First-principles data

Compound & Space group & Method & Remark & Energy of mixing from MoCrAs4 and MoCrP4 in the Cm structure [meV/atom] \\
\hline
MoCrAs$_3$P & Cm & LDA & doubtful: it includes the strain energy of another functional's geometry & -4.463 \\